Calculated properties

compound, space group, system, method, result
CsTlAs2F12, P-1, "-3.6% biaxial strain in the (001) plane, other dimensions held", DFT-PBE, electron band mass 1.05 m0
Hf4PtSi3, Pm, on the lattice of Ti4PtSi3, DFT-PBE, density of states N(E) averaged over approximately E_F ± 0.2 eV 0.534 states/eV per atom
RuCoIrTiSi8, Pmm2, -, DFT-PBEsol, crystal density 6.052 g cm⁻³; avg. NN distance r_NN 2.396 Å; unit-cell edge length a 3.873 Å; b 6.726 Å; c lattice constant 6.580 Å; mean Ti-site bond distance (CN = 8) 2.641 Å
BAlPBi, R3m, at 4 GPa, DFT-PBEsol, V/N 18.0 A^3/atom